Simulation summary

Formula; Symmetry; Case; expt.; Method; Remark; Result
Ag5Sn; -; (010) thin film, about 9 Å thick ({110} on the underlying cubic axes), with Au for the outermost Ag; -; DFT-PBEsol; -; electron work function 4.77 eV
Y5PtAu4(1 1 0) slab; #123; 5.0 Å film; -; DFT-PBEsol; -; theoretical Eg 0.00 eV
YAgOSe; R-3m; (11-20) surface, 5.9 Å film; -; HISS; doubtful: the cells may differ in a second way, such as a distortion that only some of them made, so their differences needn't come from the stated change; theoretical minimum direct band gap 2.703 eV
ordered Ta0.5Nb0.5Mo(1 1 0) slab; #123; 6.8 Å film; -; rMS-RPBEl; -; D(E) averaged from about 0.2 eV below to about 0.2 eV above EF 1.120 states/eV per atom
Cu3In2(0001) slab; #164; 16.1 Å film; -; DFT (r2SCAN); -; D(E) averaged from about 0.2 eV below to about 0.2 eV above EF 0.341 states/eV per atom
Ag4ZnIn2(1 0 0) slab; #12; 11.9 Å film; -; SG4; -; specific surface energy 0.85 J m⁻²
Mg3PtAu2(1 1 0) slab; #123; 4.5 Å film; -; HSE12s; doubtful; electron work function 3.77 eV
Fe3C; R-3c; N substituting for C, 1 in 8; -; hybrid DFT (HSE06); -; "net spin magnetisation per cell 60.26 Bohr magnetons; highest spin moment of any atom 2.736 Bohr magnetons"
Zr2NiGe2; #12; Pd on the Ni site, 1 in 6; -; HISS; -; D(E) averaged from about 0.4 eV below to about 0.4 eV above EF 0.350 states/eV per atom
arsenopyrite-type RhP2; #14; -; optical gap = 1.0 eV (300 K, direct, approximate); r2SCAN+rVV10; -; "theoretical maximum gap around the Fermi energy 0.482 eV; theoretical highest occupied to lowest unoccupied eigenvalue gap 0.482 eV"
Sc4Zn3Al; #166; neutral antisite Sc on the Zn sublattice (site 1 of 2), 32-atom cell, from the pure elements; -; vdW-DF3-opt1; doubtful: it includes the strain energy of another functional's geometry; formation enthalpy 1.79 eV
BaMoFeP2(1 0 0) slab; #119; 7.7 Å film; -; DFT-PBEsol; -; "nearest-neighbor distance averaged over all atoms 2.495 Å; distance between the top and bottom atomic planes of the slab 5.807 Å; minimum distance between any two atoms 2.224 Å"
TaMn2Al; #225; -; -; DFT-PBEsol; -; "lattice constant a 5.927 Å; crystallographic density Dx 10.14 g/cm3; nearest-neighbor distance averaged over all atoms 2.567 Å; average distance between Ta and its 8 nearest neighbours 2.567 Å"
rocksalt GaTe(0 0 1) slab; -; 11.6 Å film; -; DFT (LDA); -; D(E) averaged from about 0.2 eV below to about 0.2 eV above EF 0.379 states/eV per atom
SrMnF6; #166; S on the F site, 1 in 24; -; HISS; -; highest spin moment of any atom 2.910 Bohr magnetons
Mg2LaPt; Cmcm; In substituting for Mg, 1 in 12; -; DFT (LDA); -; D(E) averaged from about 0.4 eV below to about 0.4 eV above EF 0.572 states/eV per atom